Formula  System  Method  Remark  log₁₀(k_TST/s⁻¹) per bond (80 °C, [etchant] = 1 M)
EDA-assisted Si–Si hydrolysis step in aqueous silicon etching (cluster model Si(SiH3)(OH)2-SiH3)  extra explicit waters: 3, etchant: 1 M, mechanism: associative  ωB97M-V/C-PCM//B3LYP-D4  this method missed its lab check; the change with temperature is unreliable  3.3